{"compound": "Σ5 (310)[001] symmetric tilt coincidence-site-lattice boundary in CsCl-type RhAl with Al occupying the Rh site", "system": "substituting on the most open Rh site, one antisite atom per 0.84 nm²", "method": "r2SCAN", "remark": "not checked against measurements", "segregation energy from a substitutional site in bulk RhAl (negative if bound) [eV]": -1.38}